Relaxed structures from a DFT study of Li on Ga's site at the threading screw (c-type) dislocation in GaN (P63mc)

They can include metastable forms and reference structures, such as a clean host or a free molecule. Learned potentials proposed many of the starting structures, and made any amorphous part.

The defect in the dipole's cell (Ga335LiN336, charge -2), relaxed in r2SCAN:
672
Lattice="17.5781 -19.2567 2.5678 20.6375 19.2567 -2.5087 0 0 10.3674" pbc="T T T"
N 15.38 13.299 -1.396
N 16.965 10.534 -1.337
N 23.311 10.563 -1.3
N 24.895 13.33 -1.292
N 20.138 10.552 -1.24
N 18.548 13.311 -1.193
N 21.722 13.324 -1.163
N 20.117 16.084 -0.958
N 23.293 16.093 -0.996
Ga 13.749 8.703 -0.913
Ga 26.522 8.721 -0.885
Ga 15.346 11.457 -0.8
Ga 15.343 5.952 -0.651
Ga 24.931 5.976 -0.665
Ga 16.941 8.705 -0.678
Ga 23.332 8.723 -0.66
Ga 24.926 11.473 -0.731
Ga 20.136 8.717 -0.591
Ga 18.536 11.461 -0.619
Ga 21.732 11.469 -0.596
Ga 16.933 14.213 -0.581
Ga 18.541 5.965 -0.498
Ga 21.734 5.978 -0.498
Ga 20.126 14.215 -0.466
Ga 23.321 14.221 -0.512
N 4.25 3.241 -0.257
Ga 16.951 3.214 -0.316
Ga 20.138 3.226 -0.261
Ga 23.311 3.244 -0.317
Ga 18.512 16.963 -0.258
Ga 21.701 16.967 -0.235
N 32.759 3.208 -0.053
Ga 12.198 0.46 0.026
Ga 15.386 0.467 0
Ga 18.57 0.471 0.017
Ga 21.742 0.486 0.032
Ga 24.886 0.52 0.016
N 7.495 3.23 0.058
N 9.263 0.387 0.235
Ga 2.627 2.289 0.221
Ga 17.011 -2.284 0.331
Ga 5.825 2.286 0.349
Ga 34.414 2.27 0.331
Ga 23.391 -2.257 0.395
N 28.246 -3.171 0.487
Ga 13.827 -2.286 0.486
N 9.051 5.951 0.504
N 31.197 5.958 0.463
Ga 26.565 -2.219 0.626
Ga 31.115 2.303 0.554
N 29.427 3.191 0.726
N 10.618 8.705 0.699
N 29.648 8.731 0.729
Ga 24.984 -5.008 0.791
N 8.949 -3.148 0.778
N 10.736 3.215 0.811
Ga 32.835 5.009 0.803
N 7.43 -5.927 0.919
Ga 12.244 -5.029 0.909
Ga 10.635 -2.249 0.94
Ga 9.049 2.384 0.873
Ga 7.391 5.032 0.872
N 28.033 5.976 0.927
N 12.219 5.945 0.977
N 13.79 8.697 1.043
Ga 10.648 -7.781 1.138
Ga 26.569 -7.776 1.084
N 31.379 -3.167 1.135
N 26.475 8.738 1.071
Ga 28.153 -4.987 1.188
Ga 8.984 7.782 1.152
N 15.391 11.438 1.153
N 24.897 11.499 1.225
N 5.814 -3.165 1.314
Ga 29.663 4.981 1.293
N 15.368 5.921 1.306
N 24.888 5.959 1.292
N 16.962 8.686 1.276
N 23.308 8.723 1.294
N 18.553 11.462 1.335
Ga 29.739 -7.782 1.446
Ga 9.063 -4.991 1.363
N 13.797 3.138 1.445
N 26.448 3.175 1.379
Ga 10.58 5.025 1.394
N 20.135 8.707 1.363
N 21.725 11.481 1.358
N 16.98 14.22 1.372
N 23.31 14.253 1.443
Ga 7.478 -7.78 1.496
N 34.522 -3.173 1.503
Ga 29.734 -2.182 1.521
N 18.547 5.934 1.457
N 21.722 5.95 1.457
Ga 12.162 7.789 1.54
Ga 28.106 7.791 1.54
N 20.14 14.236 1.488
N 16.967 3.166 1.642
N 23.312 3.186 1.641
Ga 13.755 10.54 1.647
Ga 31.326 -5.026 1.677
N 7.163 -0.374 1.663
N 28.227 0.353 1.726
N 20.144 3.18 1.695
Ga 26.521 10.56 1.717
N 18.553 16.994 1.695
N 21.717 17.002 1.719
Ga 5.877 -5.036 1.783
N 1.024 -0.408 1.84
N 4.165 -0.391 1.8
N 32.878 -0.376 1.83
Ga 26.524 5.049 1.825
Ga 15.345 7.784 1.844
Ga 15.369 13.259 1.835
Ga 7.397 -2.257 1.888
N 36.067 -0.41 1.895
Ga 28.114 2.308 1.854
Ga 13.75 5.029 1.874
Ga 24.93 7.806 1.855
Ga 16.95 10.528 1.893
Ga 23.334 10.557 1.93
Ga 24.928 13.315 1.936
N 12.251 0.29 1.981
N 15.413 0.395 1.957
N 18.587 0.419 1.974
N 21.772 0.427 1.991
N 24.972 0.418 1.985
Ga 18.544 7.791 2.004
Ga 21.739 7.804 2.01
Ga 20.14 10.546 1.99
Ga 18.543 13.287 2.035
Ga 32.9 -2.283 2.127
N 29.528 -0.275 2.056
Ga 12.23 2.218 2.06
Ga 16.949 5.042 2.107
Ga 23.338 5.06 2.101
Ga 21.733 13.302 2.066
N 18.609 -16.022 2.235
Ga 4.248 -2.281 2.183
N 2.622 2.352 2.177
Ga 20.146 5.052 2.176
Ga 23.321 16.057 2.231
N 15.387 -16.028 2.275
N 17.017 -2.336 2.286
N 20.21 -2.325 2.273
Ga 8.805 0.341 2.308
Ga 15.381 2.288 2.326
Ga 24.938 2.322 2.313
N 34.454 2.35 2.288
N 5.806 2.379 2.299
Ga 20.126 16.044 2.27
N 13.838 -2.361 2.438
N 23.415 -2.32 2.356
Ga 18.564 2.301 2.411
Ga 21.751 2.312 2.417
N 16.999 -13.289 2.486
N 20.213 -13.283 2.502
N 18.615 -5.07 2.49
N 21.814 -5.06 2.541
N 13.779 -13.294 2.626
N 18.609 -10.548 2.6
N 17.011 -7.813 2.629
N 20.214 -7.805 2.618
N 15.42 -5.08 2.587
N 26.65 -2.337 2.609
Ga 2.597 0.462 2.579
Ga 5.716 0.472 2.581
Ga 37.648 0.456 2.645
Ga 31.36 0.574 2.625
N 31.242 2.445 2.579
N 23.425 -13.288 2.689
N 15.4 -10.554 2.674
N 21.816 -10.544 2.683
N 25.012 -5.047 2.748
Ga 17.009 -0.453 2.709
Ga 20.189 -0.442 2.717
Ga 23.384 -0.425 2.749
Ga 34.47 0.453 2.65
Ga 16.999 -16.97 2.777
N 13.812 -7.817 2.793
N 23.415 -7.798 2.759
Ga 13.847 -0.461 2.759
Ga 26.601 -0.412 2.769
N 8.963 2.268 2.829
N 7.422 5.06 2.826
N 32.845 5.1 2.758
N 12.193 -10.542 2.902
N 25.016 -10.549 2.918
N 12.233 -5.092 2.861
N 10.681 -2.422 2.9
Ga 18.6 -14.221 3.045
N 26.602 -7.797 3.04
Ga 18.621 -3.2 2.986
Ga 21.812 -3.184 3.026
Ga 4.2 3.213 2.969
Ga 15.4 -14.23 3.097
Ga 21.79 -14.219 3.141
N 10.608 -7.773 3.096
N 28.203 -5.061 3.147
Ga 15.446 -3.212 3.072
Ga 10.716 -0.537 3.11
N 9.031 7.767 3.11
Ga 17.01 -11.475 3.226
Ga 20.2 -11.465 3.234
Ga 17.029 -5.963 3.206
Ga 20.213 -5.949 3.187
Ga 25.013 -3.156 3.202
Ga 32.876 3.212 3.156
Ga 15.427 -8.727 3.337
Ga 18.614 -8.713 3.254
Ga 21.799 -8.703 3.324
Ga 23.397 -5.935 3.317
N 9.011 -4.993 3.324
Ga 7.376 3.179 3.27
N 29.619 5.055 3.269
Ga 13.816 -11.483 3.371
Ga 23.383 -11.465 3.401
N 29.785 -7.799 3.404
Ga 13.853 -5.98 3.384
Ga 12.303 -3.245 3.367
N 10.626 4.971 3.356
Ga 24.976 -8.706 3.541
N 7.432 -7.754 3.455
N 29.933 -2.482 3.467
N 12.203 7.752 3.499
N 28.062 7.802 3.499
Ga 12.234 -8.718 3.565
Ga 26.562 -5.943 3.61
N 31.418 -5.092 3.625
N 13.79 10.526 3.604
Ga 10.635 -11.491 3.667
Ga 10.654 -5.943 3.726
N 5.846 -4.981 3.742
Ga 28.195 -3.221 3.708
Ga 8.978 5.927 3.728
Ga 31.276 5.94 3.682
N 26.486 10.566 3.673
N 7.431 -2.173 3.848
N 27.948 2.243 3.811
N 13.794 4.986 3.832
N 26.458 5.039 3.782
N 15.375 7.763 3.8
N 24.893 7.802 3.81
N 16.967 10.531 3.847
N 15.383 13.293 3.787
Ga 9.06 -8.708 3.898
Ga 28.15 -8.709 3.871
Ga 29.621 3.226 3.867
Ga 10.572 8.703 3.926
N 20.141 10.549 3.944
N 23.313 10.561 3.884
N 24.896 13.328 3.892
Ga 29.748 -5.961 4.031
Ga 9.079 -3.171 3.982
N 12.242 2.177 4.005
Ga 10.565 3.138 4.004
N 18.552 7.778 3.957
N 21.724 7.794 3.963
Ga 29.699 8.709 3.959
N 18.552 13.305 3.99
N 21.724 13.322 4.021
Ga 7.477 -5.938 4.146
N 32.995 -2.274 4.074
N 4.257 -2.233 4.139
Ga 29.734 -0.685 4.109
N 16.965 5.012 4.061
N 20.138 5.027 4.129
N 23.304 5.04 4.055
Ga 12.153 5.933 4.204
Ga 28.109 5.967 4.166
N 20.121 16.08 4.225
N 23.295 16.092 4.188
N 15.383 2.247 4.28
N 24.877 2.287 4.266
Ga 13.749 8.701 4.271
Ga 26.525 8.721 4.3
Ga 31.392 -3.298 4.381
N 18.558 2.266 4.365
N 21.728 2.277 4.371
Ga 15.347 11.453 4.383
Ga 5.896 -3.18 4.538
N 2.649 0.502 4.532
N 5.852 0.535 4.514
Ga 15.344 5.95 4.533
Ga 24.933 5.978 4.522
Ga 16.942 8.702 4.506
Ga 23.335 8.722 4.524
Ga 24.928 11.472 4.453
N 31.331 0.414 4.576
N 34.506 0.488 4.602
N 37.68 0.493 4.599
Ga 26.53 3.249 4.608
Ga 20.139 8.715 4.593
Ga 18.539 11.457 4.566
Ga 21.734 11.467 4.588
Ga 16.938 14.202 4.603
N 17.011 -16.915 4.734
Ga 34.524 -3.228 4.728
N 13.778 -0.508 4.715
N 16.98 -0.489 4.664
N 20.162 -0.48 4.671
N 23.323 -0.475 4.703
N 26.42 -0.471 4.732
Ga 13.744 3.2 4.668
Ga 18.544 5.963 4.686
Ga 21.739 5.975 4.687
Ga 20.128 14.212 4.718
Ga 23.322 14.22 4.672
N 18.604 -3.224 4.942
Ga 7.507 -0.407 4.901
Ga 28.033 0.547 4.947
N 4.254 3.242 4.926
Ga 16.955 3.213 4.868
Ga 20.149 3.225 4.924
Ga 23.336 3.243 4.868
Ga 18.515 16.957 4.925
Ga 21.702 16.965 4.949
N 18.606 -14.172 5
N 15.396 -3.231 5.028
N 21.812 -3.218 4.983
Ga 4.257 -0.45 5.034
Ga 32.898 -0.502 5.045
N 15.406 -14.174 5.053
N 21.803 -14.166 5.095
N 20.217 -5.96 5.142
Ga 1.054 -0.459 5.069
Ga 36.083 -0.468 5.122
N 10.467 -0.406 5.09
N 32.858 3.24 5.095
N 17.009 -11.439 5.18
N 20.211 -11.436 5.188
N 18.614 -8.701 5.208
N 17.01 -5.965 5.16
N 25.027 -3.208 5.164
Ga 12.199 0.46 5.209
Ga 15.387 0.467 5.184
Ga 18.574 0.471 5.202
Ga 21.749 0.486 5.217
Ga 24.899 0.523 5.202
N 7.497 3.231 5.242
N 13.806 -11.436 5.326
N 15.408 -8.703 5.291
N 21.819 -8.701 5.279
N 13.799 -5.962 5.341
N 23.425 -5.958 5.275
N 12.17 -3.206 5.331
N 23.412 -11.448 5.356
N 9.264 0.388 5.419
Ga 2.634 2.289 5.405
Ga 15.411 -16.058 5.496
Ga 18.598 -16.049 5.462
N 12.2 -8.7 5.522
N 25.017 -8.716 5.498
Ga 17.012 -2.284 5.515
Ga 20.203 -2.275 5.501
Ga 5.828 2.286 5.533
Ga 34.464 2.274 5.527
N 10.604 -11.456 5.625
N 26.621 -5.957 5.569
Ga 23.395 -2.253 5.582
N 31.229 5.966 5.636
Ga 17.005 -13.303 5.714
Ga 20.191 -13.295 5.731
N 10.592 -5.935 5.686
Ga 18.615 -5.033 5.72
N 28.249 -3.176 5.667
Ga 13.828 -2.286 5.67
Ga 31.304 2.235 5.735
N 9.052 5.952 5.688
Ga 18.605 -10.544 5.83
N 28.197 -8.728 5.829
Ga 20.207 -7.784 5.848
Ga 15.428 -5.04 5.817
Ga 21.805 -5.021 5.77
Ga 26.578 -2.207 5.815
N 29.605 3.211 5.804
Ga 13.819 -13.304 5.854
Ga 23.375 -13.3 5.915
Ga 15.419 -10.55 5.903
Ga 21.793 -10.539 5.911
N 9.019 -8.698 5.855
Ga 17.019 -7.792 5.859
N 10.619 8.705 5.883
N 29.654 8.728 5.916
Ga 13.831 -7.797 6.022
Ga 23.394 -7.778 5.988
N 29.791 -5.957 5.989
Ga 24.988 -5.002 5.975
N 8.95 -3.147 5.961
N 10.738 3.215 5.995
Ga 32.862 5.009 5.999
Ga 12.23 -10.553 6.126
Ga 24.978 -10.549 6.145
N 7.43 -5.926 6.103
Ga 12.244 -5.028 6.093
Ga 10.636 -2.249 6.124
Ga 9.05 2.385 6.058
Ga 7.393 5.033 6.056
N 28.053 5.966 6.106
N 12.22 5.945 6.16
N 13.791 8.697 6.227
Ga 10.648 -7.778 6.322
Ga 26.569 -7.776 6.267
N 31.388 -3.182 6.313
Ga 8.985 7.782 6.335
N 26.482 8.732 6.254
N 15.392 11.437 6.337
Ga 28.153 -4.99 6.372
N 24.898 11.497 6.408
Ga 9.063 -4.991 6.546
N 5.815 -3.165 6.498
Ga 29.71 4.993 6.535
N 15.37 5.92 6.49
N 24.904 5.951 6.476
N 16.963 8.685 6.46
N 20.138 8.705 6.547
N 23.313 8.72 6.478
N 18.554 11.462 6.519
N 21.726 11.479 6.542
Ga 29.739 -7.785 6.631
N 13.8 3.138 6.629
N 26.544 3.163 6.558
Ga 10.581 5.025 6.578
N 18.551 5.932 6.641
N 21.73 5.946 6.641
N 16.979 14.221 6.558
N 23.31 14.253 6.626
Ga 7.478 -7.778 6.681
N 34.534 -3.191 6.684
Ga 29.742 -2.206 6.706
Ga 12.162 7.789 6.724
Ga 28.114 7.782 6.736
N 20.14 14.236 6.672
N 7.164 -0.374 6.846
N 16.972 3.166 6.825
N 23.349 3.18 6.823
Ga 13.755 10.54 6.831
Ga 31.329 -5.035 6.861
N 28.29 0.375 6.9
N 20.157 3.179 6.879
Ga 26.523 10.556 6.902
N 18.549 16.995 6.879
N 21.715 17.003 6.904
Ga 5.877 -5.035 6.967
N 1.028 -0.41 7.024
N 4.167 -0.391 6.984
N 32.906 -0.428 7.006
Ga 26.546 5.041 7.017
Ga 15.346 7.784 7.028
Ga 24.936 7.801 7.04
Ga 15.369 13.259 7.019
Ga 7.397 -2.257 7.072
N 36.076 -0.417 7.079
N 15.415 0.395 7.141
Ga 13.751 5.029 7.058
Ga 16.951 10.527 7.077
Ga 23.336 10.555 7.114
Ga 24.928 13.314 7.12
N 29.553 -0.309 7.224
N 12.252 0.29 7.165
N 18.591 0.419 7.157
N 21.781 0.426 7.174
N 24.989 0.416 7.162
Ga 12.231 2.218 7.244
Ga 28.228 2.317 7.159
Ga 18.546 7.79 7.188
Ga 21.742 7.801 7.194
Ga 20.141 10.545 7.174
Ga 18.542 13.288 7.22
Ga 21.733 13.301 7.25
Ga 32.913 -2.312 7.314
Ga 16.951 5.042 7.29
Ga 23.349 5.055 7.286
N 18.621 -16.02 7.417
Ga 4.248 -2.281 7.367
N 2.627 2.352 7.361
Ga 20.151 5.051 7.36
Ga 23.319 16.057 7.415
N 15.418 -16.023 7.451
N 17.019 -2.336 7.47
N 20.212 -2.323 7.457
N 23.419 -2.317 7.541
Ga 8.806 0.341 7.492
Ga 15.384 2.288 7.51
Ga 24.992 2.318 7.505
N 34.488 2.34 7.479
N 5.808 2.379 7.483
Ga 20.123 16.046 7.453
N 13.838 -2.361 7.622
Ga 18.571 2.301 7.593
Ga 21.771 2.312 7.599
N 31.379 2.323 7.612
N 17.007 -13.286 7.669
N 20.216 -13.281 7.686
N 18.616 -5.068 7.674
N 21.815 -5.058 7.725
N 13.796 -13.286 7.811
N 18.611 -10.546 7.784
N 17.013 -7.811 7.813
N 20.215 -7.803 7.802
N 15.421 -5.079 7.771
N 26.661 -2.315 7.79
Ga 34.471 0.445 7.826
Ga 2.599 0.462 7.763
Ga 5.717 0.472 7.765
Ga 31.38 0.517 7.813
Ga 37.65 0.455 7.828
N 23.427 -13.287 7.873
N 15.405 -10.55 7.858
N 21.818 -10.542 7.866
N 23.416 -7.795 7.943
N 25.016 -5.04 7.93
Ga 13.848 -0.46 7.942
Ga 17.011 -0.452 7.893
Ga 20.195 -0.441 7.901
Ga 23.395 -0.421 7.935
Ga 17.017 -16.97 7.962
N 13.813 -7.815 7.976
N 12.233 -5.091 8.045
Ga 26.626 -0.374 7.969
N 8.964 2.269 8.013
N 7.423 5.06 8.01
N 32.845 5.073 7.954
N 12.198 -10.537 8.083
N 25.017 -10.548 8.102
N 10.681 -2.422 8.084
Ga 18.605 -14.22 8.229
N 26.602 -7.796 8.224
Ga 18.623 -3.198 8.17
Ga 21.815 -3.181 8.21
Ga 4.203 3.213 8.153
Ga 15.412 -14.228 8.283
Ga 21.793 -14.219 8.325
N 10.608 -7.773 8.28
N 28.202 -5.06 8.331
Ga 15.447 -3.211 8.255
Ga 10.717 -0.537 8.293
Ga 32.849 3.175 8.339
N 9.031 7.768 8.294
Ga 17.013 -11.473 8.409
Ga 20.202 -11.464 8.418
Ga 18.615 -8.712 8.438
Ga 17.03 -5.961 8.39
Ga 20.214 -5.947 8.371
Ga 25.023 -3.145 8.384
N 29.609 5.075 8.438
Ga 15.429 -8.724 8.521
Ga 21.8 -8.702 8.507
Ga 23.4 -5.931 8.5
N 9.011 -4.993 8.508
Ga 7.377 3.179 8.454
N 10.626 4.972 8.54
Ga 13.821 -11.478 8.556
Ga 23.384 -11.464 8.585
N 7.433 -7.756 8.639
N 29.785 -7.799 8.588
Ga 13.854 -5.979 8.568
Ga 12.303 -3.244 8.551
N 29.934 -2.498 8.649
Ga 12.236 -8.716 8.749
Ga 24.977 -8.705 8.724
N 12.203 7.753 8.682
N 28.051 7.806 8.688
Ga 26.561 -5.942 8.794
N 31.419 -5.095 8.81
N 13.79 10.529 8.787
Ga 10.645 -11.49 8.861
Ga 10.654 -5.943 8.91
N 5.846 -4.981 8.926
Ga 28.194 -3.217 8.892
Ga 8.978 5.928 8.912
Ga 31.236 5.908 8.86
N 26.482 10.568 8.857
N 7.43 -2.173 9.031
N 27.797 2.126 9.02
N 13.793 4.986 9.016
N 26.449 5.032 8.971
N 15.375 7.764 8.984
N 24.889 7.802 8.994
Ga 9.061 -8.71 9.084
Ga 28.15 -8.708 9.055
N 18.55 7.78 9.141
N 21.721 7.797 9.147
Ga 10.572 8.704 9.11
Ga 29.698 8.7 9.136
Ga 29.748 -5.96 9.214
Ga 9.079 -3.171 9.166
N 12.241 2.177 9.188
Ga 10.564 3.139 9.187
Li 29.45 3.27 9.176
N 16.963 5.013 9.245
N 23.295 5.042 9.239
Ga 7.477 -5.939 9.33
N 32.988 -2.273 9.265
N 4.256 -2.233 9.323
Ga 29.712 -0.695 9.285
N 20.134 5.029 9.313
Ga 28.133 5.938 9.324
N 24.826 2.278 9.45
Ga 12.153 5.934 9.387
N 15.379 2.247 9.463
N 18.551 2.265 9.547
Ga 31.389 -3.3 9.569
N 21.708 2.275 9.551
Ga 5.895 -3.18 9.722
N 2.645 0.502 9.716
N 5.85 0.534 9.698
N 16.977 -0.49 9.848
N 31.284 0.41 9.781
N 34.486 0.485 9.784
N 37.671 0.493 9.783
Ga 26.501 3.23 9.786
N 17.024 -16.916 9.919
Ga 34.519 -3.224 9.914
N 13.777 -0.508 9.899
N 20.156 -0.482 9.855
N 23.309 -0.48 9.887
N 26.384 -0.512 9.934
Ga 13.742 3.201 9.851
N 18.602 -3.225 10.125
Ga 7.505 -0.407 10.085
Ga 27.996 0.528 10.114
N 15.41 -14.176 10.238
N 18.609 -14.172 10.184
N 15.396 -3.231 10.212
N 21.807 -3.221 10.167
Ga 32.869 -0.483 10.228
Ga 4.254 -0.45 10.217
N 21.804 -14.165 10.279
N 17.009 -5.966 10.344
N 20.216 -5.962 10.325
N 25.017 -3.222 10.345
Ga 1.048 -0.458 10.252
Ga 36.069 -0.465 10.303
N 10.466 -0.406 10.274
N 17.01 -11.439 10.363
N 20.212 -11.436 10.372
N 18.613 -8.701 10.392
N 13.806 -11.443 10.511
N 23.412 -11.447 10.54
N 15.408 -8.705 10.475
N 21.818 -8.702 10.462
N 13.799 -5.962 10.524
N 23.422 -5.962 10.457
N 12.169 -3.207 10.514
Ga 18.603 -16.049 10.647
Ga 15.42 -16.061 10.683
N 12.202 -8.7 10.706
N 25.018 -8.716 10.681
Ga 20.201 -2.276 10.684
N 10.614 -11.458 10.815
N 26.621 -5.957 10.754
Ga 17.005 -13.304 10.898
Ga 20.192 -13.295 10.915
N 10.592 -5.936 10.87
Ga 18.614 -5.034 10.903
Ga 13.812 -13.314 11.035
Ga 18.605 -10.545 11.014
N 9.019 -8.7 11.04
N 28.198 -8.727 11.013
Ga 17.018 -7.794 11.043
Ga 20.206 -7.785 11.032
Ga 15.428 -5.041 11.001
Ga 21.803 -5.024 10.953
Ga 23.376 -13.3 11.099
Ga 15.418 -10.554 11.087
Ga 21.793 -10.54 11.095
Ga 13.831 -7.797 11.206
Ga 23.393 -7.78 11.171
N 29.791 -5.954 11.172
Ga 12.231 -10.556 11.311
Ga 24.979 -10.549 11.329
